Computed values

Task: estimate the r²SCAN result for AgAu14Ga [Amm2, no. 38].
Answer: average Bader volume of Ag 15.4 Å³, average Bader volume of Au 17.9 Å³ and average Bader volume of Ga 13.3 Å³

Task: estimate the r2SCAN+U+rVV10 result for RbCuInBr6 [P1, no. 1].
Answer: average Bader volume of Rb 29.1 Å³, average Bader volume of Cu 13.0 Å³, average Bader volume of In 15.4 Å³ and average Bader volume of Br 38.1 Å³

Q: What does r²SCAN give for Mg2Rh2Si [P4/mbm]?
A: The average Bader volume of Mg is 6.0 Å³, the average Bader volume of Rh is 26.3 Å³ and the average Bader volume of Si is 15.0 Å³.

Task: estimate the r2SCAN+rVV10 result for Ba4PbAt4 [C2/m].
Answer: average Bader volume of Ba 32.1 Å³, average Bader volume of Pb 64.4 Å³ and average Bader volume of At 63.7 Å³